Simulation summary

aqueous conversion of [Zn(C10H13N2O8)]⁻ (distorted octahedral, singlet, ligand bound by 2 amine N and 4 carboxyl O, protonated at carboxyl O) to [Zn(C10H13N2O8)(H2O)]⁻ (octahedral, singlet, ligand bound by 2 amine N and 3 carboxyl O, protonated at carboxyl O), balanced by liquid water; ligand, in any protonation state: ethylenediaminetetraacetate by ωB97M-V/SMD//B3LYP-D4 with no outer waters (remark: not checked against measurements) => standard ΔG at 25 °C 15.8 kJ/mol
aqueous conversion of [Cu(C3H4N2)3(H2O)2]²⁺ (square pyramidal, doublet, ligand bound by 3 ring N, protonated at ring N ×3) to [Cu(C3H4N2)3(H2O)3]²⁺ (octahedral, doublet, ligand bound by 3 ring N, protonated at ring N ×3), balanced by liquid water; ligand, in any protonation state: imidazole by r2SCAN-D4/SMD//B3LYP-D4 with no outer waters (remark: not checked against measurements) => standard ΔG at 25 °C 6.7 kJ/mol
aqueous conversion of [Y(C5H7O2)(OH)(H2O)5]⁺ (square antiprismatic, singlet, ligand bound by 2 carbonyl O) to [Y(C5H7O2)(OH)(H2O)4]⁺ (pentagonal bipyramidal, singlet, ligand bound by 2 carbonyl O), balanced by liquid water; ligand, in any protonation state: acetylacetonate by LC-ωPBE-D3(BJ)/SMD//B3LYP-D4 with no outer waters (remark: not checked against measurements) => standard ΔG at 25 °C -9.3 kJ/mol
aqueous conversion of [Ru(C5H7O2)(OH)3(H2O)] (octahedral, triplet, ligand bound by 2 carbonyl O) to [Ru(C5H7O2)(OH)3(H2O)] (octahedral, singlet, ligand bound by 2 carbonyl O), ligand, in any protonation state: acetylacetonate by r2SCAN-D4/SMD//B3LYP-D4 with no outer waters (remark: not checked against measurements) => standard ΔG at 25 °C 30.0 kJ/mol
aqueous conversion of [Bi(C2O4)2(H2O)3]⁻ (distorted pentagonal bipyramidal, singlet, ligand bound by 4 carboxyl O) to [Bi(C2O4)2(H2O)2]⁻ (pentagonal pyramidal, singlet, ligand bound by 4 carboxyl O), balanced by liquid water; ligand, in any protonation state: oxalate by r2SCAN-D4/SMD//B3LYP-D4 with no outer waters (remark: not checked against measurements) => standard ΔG at 25 °C -5.1 kJ/mol
aqueous conversion of [In(C10H13N2O8)(H2O)] (capped trigonal prismatic, singlet, ligand bound by 2 amine N and 4 carboxyl O, protonated at carboxyl O) to [In(C10H13N2O8)(H2O)2] (capped octahedral, singlet, ligand bound by 2 amine N and 3 carboxyl O, protonated at carboxyl O), balanced by liquid water; ligand, in any protonation state: ethylenediaminetetraacetate by r2SCAN-D4/SMD//B3LYP-D4 with no outer waters (remark: not checked against measurements) => standard ΔG at 25 °C 14.7 kJ/mol
aqueous conversion of [La(C4H3O6)(H2O)6] (tricapped trigonal prismatic, singlet, ligand bound by 1 alcohol O, 1 alcohol OH and 1 carboxyl O, protonated at coordinated alcohol O) to [La(C4H3O6)(H2O)5] (dodecahedral, singlet, ligand bound by 1 alcohol O, 1 alcohol OH and 1 carboxyl O, protonated at coordinated alcohol O), balanced by liquid water; ligand, in any protonation state: L-tartrate by r2SCAN-D4/SMD//B3LYP-D4 with no outer waters (remark: not checked against measurements) => standard ΔG at 25 °C -0.3 kJ/mol
the aqueous conversion of [Bi(H3SiO4)(OH)(H2O)5]⁺ (distorted pentagonal bipyramidal, singlet, ligand bound by 1 O, protonated at O ×3) to [Bi(H3SiO4)(OH)(H2O)4]⁺ (pentagonal pyramidal, singlet, ligand bound by 1 O, protonated at O ×3), balanced by liquid water; ligand, in any protonation state: silicate by LC-ωPBE-D3(BJ)/SMD//B3LYP-D4 with no outer waters (remark: not checked against measurements) => standard ΔG at 25 °C -14.4 kJ/mol